First-principles data

LDA gives Bi4Se4Br3Cl [Cm] (remark: without LO-TO splitting) a highest phonon wavenumber at q = 0 (without LO–TO splitting) of 200 1/cm.
PBEsol+D3 gives CdI2-type SiS2 [P-3m1] (+0.75% uniaxial strain along [11-20]) a wavenumber of the lowest-lying optical phonon at the Brillouin zone centre (negative if imaginary) of 235.4 1/cm.
GGA-PBEsol predicts that Fr2Au6Se3S [Cm] has a longitudinal sound velocity vl (polycrystalline) of 1.487 km/s, a polycrystalline transverse sound velocity of 0.787 km/s and an elastic-constant Debye temperature TD of 84.18 K.
GGA-PBEsol gives SiV₅ [Cmmm, #65] (at 4.5 GPa) a wavenumber of the lowest-lying optical phonon at the Brillouin zone centre (negative if imaginary) of 141.3 1/cm.
BEEF-vdW gives ZrPdAg2 [I4/mmm] (remark: without LO-TO splitting) a highest phonon wavenumber at q = 0 (without LO–TO splitting) of 184 1/cm.
MACE-MPA-0 (machine-learned potential) predicts that CaN₂O₈Sn [C2/m, #12] has a ΔEf of -0.97 eV per atom.
r²SCAN gives BMg₃N₃ [P4/mmm, #123] (at 5 GPa) a bulk modulus of 146 GPa.
MACE-MPA-0 (machine-learned potential) gives PPt₃Y [I4mm, #107] an elastic stiffness coefficient c44 of 55.71 GPa, an isotropic Poisson ratio (VRH) of 0.362, a longitudinal sound velocity vl (polycrystalline) of 4.238 km/s, a polycrystalline transverse sound velocity of 1.970 km/s and an elastic-constant Debye temperature TD of 253.9 K.
SCAN+rVV10 gives wurtzite InP [P6₃mc, #186] (+1.5% uniaxial strain along [1-100]) an energy relative to the unstrained structure of 1.189 meV/atom and a uniaxial stress (+ tensile, − compressive) of 1.194 GPa.
RPA@r²SCAN gives H₂HfS [I4mm, #107] a ΔEf of -0.86 eV per atom.
PBEsol+DMFT gives WNb [P21/m] a largest local d moment surviving at long times in the paramagnet of 0.077 μ_B, a largest instantaneous d-shell magnetic moment of 1.715 μ_B and a mass enhancement m*/m of 1.048.
r²SCAN predicts that HgZn3O4 [P-4m2] has a ρ of 7.338 g/cc, a mean nearest-neighbor separation of 2.005 Å, a lattice parameter a of 3.270 Å, a c lattice constant of 9.753 Å and a Hg-site bond length averaged over the 4 nearest neighbours of 2.267 Å.